First-principles data

Na3TlRh2O6 (C2/m, monoclinic) by DFT (r2SCAN) => E_g (r2SCAN, no SOC) 1.57 eV
RbAu3Se2 (P-3m1) by hybrid DFT (HSE06) => computed minimum direct band gap 2.55 eV, computed E_g (with SOC) 1.72 eV, computed minimum direct band gap with spin-orbit coupling 2.28 eV